* LuCoH6 (R-3m, no. 166), under biaxial strain of +0.75% in the (0001) plane: PBEsol+DMFT max. long-lived d moment (PM state) 0.000 Bohr magnetons, maximum short-time (τ = 0) d-shell moment 1.234 Bohr magnetons
* cubic tetranickel nitride: LAK DOS within ~0.2 eV of EF 1.217 states/eV per atom, spin polarization P close to the Fermi level -72.32 %, largest on-site spin moment 0.953 Bohr magnetons
* K2InBiCl6 (R3), +1.12% shear strain between [11-20] and [0001]: DFT (PBEsol) ε(0) 15.0
* PbCdS2 (P3m1): r2SCAN+rVV10 D_calc 6.355 g/cm³, nearest-neighbor distance averaged over all atoms 2.638 Å, unit-cell edge length a 3.996 Å, c-axis length 14.50 Å, first-shell ⟨d⟩ at the S site 2.725 Å